HoMgPt (space group P-62m) by r²SCAN => energy released on reaction with solid magnesium 0.00 eV per Mg atom, first-stage gravimetric Mg uptake capacity 0.0 %
AlOSc<sub>2</sub> (space group P6<sub>3</sub>/mmc) by r²SCAN (remark: the crystal is unstable) => energy released on reaction with solid magnesium 0.01 eV per Mg atom
AlNTi<sub>2</sub> MAX phase by r²SCAN => energy released on reaction with solid magnesium 0.00 eV per Mg atom, first-stage gravimetric Mg uptake capacity 0.0 %
D023 Al<sub>3</sub>Hf (space group I4/mmm) by r²SCAN => energy released on reaction with solid magnesium 0.00 eV per Mg atom, first-stage gravimetric Mg uptake capacity 0.0 %
Y2B2O (space group R-3m) by r²SCAN => energy released on reaction with solid magnesium 0.21 eV per Mg atom, first-stage gravimetric Mg uptake capacity 3.8 %
Ba5As3Br (space group P63/mcm) by r²SCAN+rVV10 => energy released on reaction with solid magnesium 0.03 eV per Mg atom, first-stage gravimetric Mg uptake capacity 46.6 %
Al<sub>2</sub>OTi<sub>4</sub> (space group P-3m1) by r²SCAN (remark: the crystal is unstable) => energy released on reaction with solid magnesium 2.03 eV per Mg atom
LiPaN2 (space group I41/amd) by r²SCAN => energy released on reaction with solid magnesium 0.00 eV per Mg atom, first-stage gravimetric Mg uptake capacity 0.0 %
MgOSc<sub>3</sub> (space group P3m1) by r²SCAN (remark: the crystal is unstable) => energy released on reaction with solid magnesium 0.09 eV per Mg atom
Mg<sub>2</sub>NZr<sub>2</sub> (space group P-3m1) by vdW-DF-cx => energy released on reaction with solid magnesium 0.00 eV per Mg atom
Hf<sub>6</sub>IrSb<sub>2</sub> (space group P-62m) by r²SCAN => energy released on reaction with solid magnesium 0.00 eV per Mg atom, first-stage gravimetric Mg uptake capacity 0.0 %
Nd<sub>2</sub>PtSi<sub>3</sub> (space group Fmmm), species: Mg, start: crystal by PBEsol => energy released on reaction with solid magnesium 0.02 eV per Mg atom, first-stage gravimetric Mg uptake capacity 23.5 %
MgMoN<sub>2</sub> (space group P6<sub>3</sub>/mmc) by r²SCAN => energy released on reaction with solid magnesium 0.19 eV per Mg atom, first-stage gravimetric Mg uptake capacity 32.8 %